Computed values

An In atom (bonded to 4 O; to 5 O without the defect; 2.06 Å from the defect) at an O vacancy (charge +2; the missing O was bonded to 2 In and 1 Zn; nearest metals In at 2.1 Å, Zn at 2.4 Å, In at 3.0 Å, Zn at 3.0 Å and In at 3.2 Å) in amorphous In-Zn oxide (In:Zn = 2:1) was studied in LAK on r²SCAN geometries (remark: such values missed their lab check, which had only other elements; a learned potential made the glass; includes a lasting rearrangement of the glass), where its quadrupole coupling C_Q of ¹¹⁵In equals -299 MHz.

Within LAK on r²SCAN geometries, an In atom (bonded to 6 O; 3.00 Å from the defect) at interstitial H (charge -1; as H on metal; nearest metals Zn at 1.8 Å, In at 1.9 Å, Ga at 2.6 Å, Ga at 3.0 Å and In at 3.0 Å) in amorphous In-Ga-Zn oxide (In:Ga:Zn = 3:2:1) (remark: such values missed their lab check, which had only other elements; a learned potential made the glass; usually not the lowest form at this charge) is found to have a quadrupole coupling C_Q of ¹¹⁵In of -137 MHz.

Within r2SCAN, an In atom (bonded to 6 O; 3.98 Å from the defect) at an O vacancy holding one H (charge +1; as H on metal; the missing O was bonded to 4 In; nearest metals In at 2.1 Å, In at 2.1 Å, In at 2.4 Å, In at 2.5 Å and Ga at 3.4 Å) in amorphous In-Ga oxide (In:Ga = 2:1) (remark: such values missed their lab check, which had only other elements; a learned potential made the glass) is found to have a quadrupole coupling C_Q of ¹¹⁵In of -237 MHz and a field-gradient asymmetry η of 0.46.

Within LAK on r²SCAN geometries, an In atom (with a share of the trapped electrons; neighbours O at 2.09, 2.14 and 2.15 Å; nearest metal In at 2.89 Å; 2.1 Å from the defect) at an O vacancy holding one H (charge -1; as H on metal; the missing O was bonded to 4 In; nearest metals In at 2.1 Å, In at 2.1 Å, In at 2.5 Å, In at 2.6 Å and In at 2.8 Å) in amorphous 3:1:1 indium-gallium-zinc oxide (remark: such values missed their lab check, which had only other elements; a learned potential made the glass; it may ionize in a larger cell; metals trap two of the electrons, and in HSE06 such forms are almost never as stable as charge +1; the sign means little, as η is near 1) is found to have a quadrupole coupling C_Q of ¹¹⁵In of -322 MHz and a field-gradient asymmetry η of 0.93.